First-principles data

With r2SCAN, we obtain for the (010) surface of Zr3WRu2Si3 (space group Amm2) (11.8 Å film) (remark: doubtful: it includes the strain energy of another functional's geometry) a surface energy per unit area of 2.62 J/m^2.
Calculations on ordered CdSe0.2Te0.8(11-20) surface (space group #160) (6.8 Å thick layer) with PET-OMat-S+D3(BJ) (machine-learned potential) yield a surface energy per unit area of 0.38 J/m^2.
Calculations on Fe2CoPd(110) surface (space group #123) (5.7 Å thick layer) with PBEsol yield a surface energy per unit area of 2.35 J/m^2.
With PBEsol, we obtain for In3PAsSb(11-20) surface (space group #156) (8.7 Å thick layer) a surface energy per unit area of 0.47 J/m^2.
Calculations on the (11-20) surface of ferroelectric LiTaO3 (space group R3c) (7.7 Å film) with PBEsol yield a surface energy per unit area of 1.45 J/m^2.
Calculations on YCuAs2(100) surface (space group #129) (7.7 Å thick layer) with vdW-DF (remark: doubtful: it includes the strain energy of another functional's geometry) yield a surface energy per unit area of 1.07 J/m^2.
With PBEsol, we obtain for In2BSb3(100) surface (space group #44) (8.4 Å thick layer) a surface energy per unit area of 0.41 J/m^2.
Calculations on wurtzite GaSb(11-20) surface (space group #186) (6.5 Å thick layer) with LDA (remark: doubtful: it includes the strain energy of another functional's geometry) yield a surface energy per unit area of 0.60 J/m^2.
Calculations on rock salt ScP(001) surface (space group #225) (15.9 Å thick layer) with PBE yield a surface energy per unit area of 0.75 J/m^2.
With PET-OMAD-S (machine-learned potential), we obtain for orthorhombic Ag3Sn(100) surface (4.9 Å thick layer) a surface energy per unit area of 0.75 J/m^2.
With MACE-MPA-0 (machine-learned potential), we obtain for Cd2ZnS2Se(100) surface (space group #44) (4.1 Å thick layer) a surface energy per unit area of 0.25 J/m^2.
Calculations on the (100) surface of YNbO4 (space group P21) (15.3 Å film) with r2SCAN yield a surface energy per unit area of 1.10 J/m^2.
Calculations on LiOsO3(11-20) surface (space group #167) (10.2 Å thick layer) with MACE-MPA-0 (machine-learned potential) yield a surface energy per unit area of 1.26 J/m^2.
With MACE-MPA-0 (machine-learned potential), we obtain for thortveitite-type Mg2As2O7(110) surface (10.3 Å thick layer) a surface energy per unit area of 0.45 J/m^2.
Calculations on TiNbO4(100) surface (space group #65) (9.9 Å thick layer) with PBEsol yield a surface energy per unit area of 0.96 J/m^2.
Calculations on the (100) surface of ZrCoH3 (space group Cmcm) (5.3 Å film) with PBE yield a surface energy per unit area of 1.84 J/m^2.
With PBEsol, we obtain for PtNi2(001) surface (space group #71) (7.7 Å thick layer) a surface energy per unit area of 2.36 J/m^2.
Calculations on K2PtSi2(11-20) surface (space group #164) (11.5 Å thick layer) with PET-OMat-S (machine-learned potential) (remark: doubtful: the cells may differ in a second way, such as a distortion that only some of them made, so their differences needn't come from the stated change) yield a surface energy per unit area of 0.16 J/m^2.
Calculations on ordered Ta0.5Nb0.5N(11-20) surface (space group #187) (8.9 Å thick layer) with r2SCAN+SOC (remark: doubtful: it includes the strain energy of another functional's geometry) yield a surface energy per unit area of 2.78 J/m^2.
Calculations on AlScGaN3(110) surface (space group #107) (8.6 Å thick layer) with PET-OMat-S (machine-learned potential) yield a surface energy per unit area of 0.83 J/m^2.
Calculations on cubic SrSi2(001) surface (6.5 Å thick layer) with PBEsol yield a surface energy per unit area of 0.95 J/m^2.
Calculations on ordered In0.5Ga0.5N(100) surface (space group #31) (10.2 Å thick layer) with PBEsol (remark: doubtful: it includes the strain energy of another functional's geometry) yield a surface energy per unit area of 1.48 J/m^2.
With r2SCAN, we obtain for the (100) surface of HfZrN (space group Pmn21) (8.2 Å film) (remark: doubtful: it includes the strain energy of another functional's geometry) a surface energy per unit area of 2.44 J/m^2.
Calculations on Ag3Zn(111) surface (space group #221) (4.6 Å thick layer) with PET-OMAD-S (machine-learned potential) yield a surface energy per unit area of 0.96 J/m^2.
Calculations on the (010) surface of GaAl2P2As (space group Imm2) (11.8 Å film) with PBEsol (remark: doubtful: it includes the strain energy of another functional's geometry) yield a surface energy per unit area of 1.01 J/m^2.
With PW91, we obtain for the (100) surface of NbIrSi (space group Pnma) (9.6 Å film) (remark: doubtful: it includes the strain energy of another functional's geometry) a surface energy per unit area of 2.94 J/m^2.
With LDA, we obtain for RuCoSi2(100) surface (space group #4) (9.1 Å thick layer) (remark: doubtful: it includes the strain energy of another functional's geometry) a surface energy per unit area of 2.77 J/m^2.
With PBE, we obtain for Li2HfO3(010) surface (space group #15) (13.4 Å thick layer) (remark: doubtful: it includes the strain energy of another functional's geometry) a surface energy per unit area of 2.53 J/m^2.
With PBE, we obtain for wurtzite GaAs(11-20) surface (4.1 Å thick layer) a surface energy per unit area of 0.41 J/m^2. Measurements on GaAs (F-43m) find a surface energy of 0.76 J/m² ((110) face, fracture surface energy).
With PBEsol, we obtain for the (11-20) surface of AuCuSn2 (space group P-3m1) (8.5 Å film) a surface energy per unit area of 0.89 J/m^2.
With PBE, we obtain for the (110) surface of AuCuCd2Pb2 (space group F222) (4.8 Å film) a surface energy per unit area of 0.50 J/m^2.
Calculations on the (100) surface of α-cristobalite-like CO2 (space group P41212) (4.0 Å film) with LDA yield a surface energy per unit area of -0.14 J/m^2.